Computed values

crystal & case & functional & remark & Morse estimate of the anharmonic vibrational wave number [cm⁻¹] \\
\hline
(101) surface of α-cristobalite SiO₂ with 4.9 Q³ silanols/nm² & band of the O-H stretch of weakly hydrogen-bonded OH bonded to Si (the higher in wavenumber of 2 such; 3 modes per cell) at the reacting site before the step O-H* + Hf(OiPr)4 → O-Hf(OiPr)3* + iPrOH, 1.6 nm² surface cell & r2SCAN+rVV10 & such values missed their lab check in r2SCAN+rVV10; rough for a hydrogen-bonded group & 3582 \\
α-Al₂O₃(0001) (hydroxylated, bridging OH: 15.3 nm⁻²) & band of the O-H stretch of hydrogen-bonded OH bonded to two Al (the higher in wavenumber of 2 such; one mode per cell) at the reacting site after the step O-SiMe3* + AlMe3 → O-AlMe2* + SiMe4 (earlier: SiMe3(NMe2) binds at O-H and loses NMe2 as HNMe2), 1.4 nm² surface cell & r2SCAN+rVV10 & such values missed their lab check in r2SCAN+rVV10; the product may have lower forms; rough for a hydrogen-bonded group & 3641 \\